Simulation summary

r2SCAN+rVV10 gives an MFM capacitor at V = 0 (film: Pca21 Hf0.5Zr0.5O2 (001), both electrodes: TiN (111) with Ti termination) (8 cation planes thick, ordered alloy, rock-salt TiN strained to fit the film, abrupt single-domain model, polarization counted from cubic fluorite, with Ru in place of the metal of the electrode's first plane at its top interface, polarized away from the top interface, at the interface that the polarization points toward) (remark: not checked against measurements; the film became distorted at an interface; the film reconstructed here) an O(film)–Ti(electrode) contacts per unit interface area of 22.7 per nm², a smallest interatomic separation between film-side O and electrode-side Ti of 2.08 angstrom, an average O(film)–Ti(electrode) contact distance of 2.19 angstrom, a Hf(film)–Ti(electrode) contacts per unit interface area of 12.6 per nm², a smallest interatomic separation between film-side Hf and electrode-side Ti of 2.88 angstrom and an average Hf(film)–Ti(electrode) contact distance of 3.28 angstrom.